Calculated properties

PX-phase PbTiO3, Nb incorporated on the Ti sublattice by HSE -> (+/0) defect level above the top of the valence band 3.30 eV, (+/0) defect level below the bottom of the conduction band 0.22 eV
TaSi (110) [Immm, no. 71], outermost layer Si, subsurface 2 Ta by r²SCAN -> γ_surf 2.03 J/m^2
HgZn2S3 [Fdd2, no. 43], Hg on the Zn site, site 8a at 0 0 0.5, in the growth that favours it most by r²SCAN with HSE06 band edges -> defect formation energy E^f for a mid-gap Fermi level 0.10 eV
RbZn2(BO3)Cl2 [R32, no. 155], Cl monovacancy by r²SCAN with HSE06 band edges -> N_unpaired (q = +1) 0.00, N_unpaired (q = 0) 1, N_unpaired (q = -1) 0.00
BaPtAs2 (001) [Cmcm, no. 63], outermost layer BaPtAs2, subsurface BaPtAs2 by r²SCAN -> workfunction 3.43 eV
CoPd7 (114) [I4/mmm, no. 139], outermost layer CoPd7, subsurface CoPd7 by r²SCAN -> γ_surf 1.56 J/m^2
ZnRhF5 [C2/c], In on Zn's site by HSE (remark: further charges may be stable) -> (+/0) defect level above the top of the valence band 2.47 eV, (+/0) defect level below the bottom of the conduction band 0.76 eV
In2AsP [I-42d, no. 122], H interstitial defect, in the growth that favours it most by r²SCAN+rVV10 with HSE06 band edges -> charge-state +1 formation energy (EF at the VB maximum) 0.99 eV, charge-state 0 formation energy (EF at the VB maximum) 1.89 eV, charge-state -1 formation energy (EF at the VB maximum) 3.00 eV
Ge(SeO3)2 [Pa-3, no. 205], O monovacancy by r²SCAN with HSE06 band edges -> (-/2-) defect level above the top of the valence band 4.76 eV, (-/2-) defect level below the bottom of the conduction band 0.33 eV
Co21Ge2B6 (100) [Fm-3m, no. 225], outermost layer half a layer of Ge, subsurface B by r²SCAN -> γ_surf 2.32 J/m^2
AgBiFe2O6(O2) [P1, no. 1], (111) face, outermost layer O, subsurface half a layer of O and FeO, from the bulk band edges by r²SCAN -> electron affinity (EA) 5.37 eV
luzonite Ga3AlAs4 [P-43m], As on Al's site by HSE -> (2+/+) defect level above the top of the valence band 0.68 eV, (2+/+) defect level below the bottom of the conduction band 0.98 eV, (+/0) defect level above the top of the valence band 1.08 eV, (+/0) defect level below the bottom of the conduction band 0.58 eV
double perovskite Sr2HoRuO6 (10-1), outermost layer O, subsurface O and O by r²SCAN (remark: 4f levels left out) -> ESS − EV (filled surface states) 0.16 eV, direction-averaged surface stress (tensile positive) 0.7 N/m
GeAt4O12 [P-1], interstitial O by r²SCAN with HSE06 band edges -> zero-phonon line for electron capture in charge state -1 1.97 eV, Franck-Condon shift dFC for capture of an electron by a center of charge -1 1.38 eV, mean energy of the phonons coupled to electron capture by a center of charge -1 53 meV, lower bound to the Huang-Rhys S factor for electron capture at a centre in charge state -1 26.3, classical barrier height Eb for radiationless electron capture at defect charge -1 0.06 eV
X1 phase Y2SiO5, Er incorporated on the Y sublattice, site 4e at 0.03 0.13 0.23, in the growth that favours it most by r²SCAN with HSE06 band edges -> defect formation energy E^f for a mid-gap Fermi level 0.14 eV
Bi10O12(SeO4)3 (100) [C2, no. 5], outermost layer O, subsurface Bi, from the bulk band edges by r²SCAN -> ionization potential 6.74 eV